Simulation summary

| compound | symmetry | case | theory | remark | ¹⁷⁷Hf isotropic hyperfine parameter a_iso [MHz] | dipolar ¹⁷⁷Hf hyperfine coupling constant T (A∥ = a_iso + 2T) [MHz] |
|---|---|---|---|---|---|---|
| monoclinic HfO2 | P21/c, no. 14 | scandium-lutetium pair (Sc_Hf–Lu_Hf), charge -1, spin 1/2, about C1 symmetry, nucleus: Hf with 7 O at 2.04 to 2.23 Å, 2.2 Å from the atom with the most spin | r²SCAN on HSE06 geometries | this charge is never the stable one; the isotropic part lacks core polarization | -16.1 | -0.63 |